BaSb2O6 (space group P-31m), Cl on O's site, in the growth that favours it most by r2SCAN with HSE06 band edges → formation energy at the VBM for charge state +1 -1.44 eV, formation energy at the VBM for charge state -1 6.96 eV
SrCuSb (space group P63/mmc), O on Sb's site by r2SCAN+rVV10 with HSE06 band edges → unpaired-spin count for q = 0 1, unpaired-spin count for q = -1 0.00
CsCl-type RhIn(111), top layer half a plane of In, then Rh by DFT-r2SCAN → surface energy per unit area 1.51 J m⁻²
ThPoO (space group P4/nmm) by r2SCAN+rVV10 → exfoliation energy (E_exf) 23.2 meV/Å^2, exfoliation energy 64 meV atom⁻¹, single-layer ionisation potential 5.35 eV, monolayer electron affinity 4.29 eV
ZnAl2GeN4 (space group I-42m), Li on Zn's site by DFT-HSE06 (remark: further charges may be stable) → ε(0/−) − Ev 0.75 eV, Ec − ε(0/−) 3.48 eV
wurtz-stannite Ag2CdGeS4, neutral germanium vacancy, Ge-rich by DFT-r2SCAN → total magnetic moment change ΔM 0.0 μ_B
Bi2InCrO6 (space group P21/c), (010) surface, ending in O over O and BiO by r2SCAN+U → surface energy per unit area 0.97 J m⁻²
Ca5Ga2Sb6 (space group Pbam), N on Sb's site, site 4g at 0.16 0.82 0, in the growth that favours it most by r2SCAN+rVV10 with HSE06 band edges → formation energy at the VBM for charge state 0 2.44 eV, formation energy at the VBM for charge state -2 3.60 eV
NaH2AsO4·H2O (space group P21/m) by r2SCAN+rVV10 → exfoliation energy without layer relaxation 146.1 meV/Å^2, stacking period per layer in the parent crystal 5.35 Å, distance of closest approach between atoms of different layers 1.57 Å
GaN, defect pair of a germanium substitutional on gallium and a silicon substitutional on gallium by DFT-HSE06 → pair binding energy for Fermi energy at the valence band edge (positive if bound) -0.53 eV, pair binding energy for Fermi energy at mid-gap (positive if bound) -0.53 eV, pair binding energy for Fermi energy at the conduction band edge (positive if bound) -0.53 eV, pair binding energy for neutral pair from neutral constituents (positive if bound) -0.53 eV
orthorhombic AgInS2, indium vacancy, in the growth that favours it most by r2SCAN with HSE06 band edges (remark: further charges may be stable) → formation energy at the VBM for charge state -3 6.10 eV
CdZnSi2P4 (space group I-4), carbon substitutional on phosphorus, in the growth that favours it most by r2SCAN with HSE06 band edges (remark: further charges may be stable) → formation energy at the VBM for charge state +1 2.75 eV, formation energy at the VBM for charge state -1 2.92 eV
Ba2Cu(PO4)2 (space group C2/m), (001) surface, ending in O over O and Ba, from the bulk band edges by DFT-HSE06 → valence band maximum below the vacuum level 6.90 eV
Ba3B6O11F2 (space group P21), (100) surface, ending in O over 2 Ba, from the bulk band edges by DFT-HSE06 → valence band maximum below the vacuum level 5.91 eV
La2TiO5 (space group Pnma), O vacancy, site 4c at 0.26 0.25 0.38 by r2SCAN with HSE06 band edges (remark: further charges may be stable) → unpaired-spin count for q = +2 0.00, unpaired-spin count for q = +1 1, unpaired-spin count for q = 0 0.00
stannite Ag2CdSnS4, tin vacancy by r2SCAN+rVV10 with HSE06 band edges (remark: further charges may be stable) → 0–0 transition energy for electron capture starting from charge state +1 0.72 eV, relaxation energy E_rel (electron capture, initial charge +1) 0.94 eV, mean energy of the phonons coupled to electron capture by a center of charge +1 16 meV, classical barrier for nonradiative electron capture in the +1 charge state 0.01 eV